DFT results

| Formula | Symmetry | Case | Theory | Cell volume per atom [A^3/atom] |
|---|---|---|---|---|
| WTi | Pm3̄m, #221 | -2.4% uniaxial strain along [111] | RPBE | 16.3 |
| TaSSe | R3m, #160 | - | rVV10 | 21.4 |
| ordered GaP₀.₂As₀.₈ | R3m, #160 | - | PBEsol | 22.1 |
| Au₂Rh₂CSe | P4mm, #99 | - | rev-vdW-DF2 | 16.6 |